## a C dangling bond (backed by three Si) near the interface of SiO2 on 4H-SiC(11-20), 0.9 Å into the 4H-SiC from interface 1
HSE06 hybrid DFT results
remark: one site in one model; one charge is only metastable; this method failed its lab check
(+1/0) charge transition level above the VBM of 4H-SiC: -0.14 eV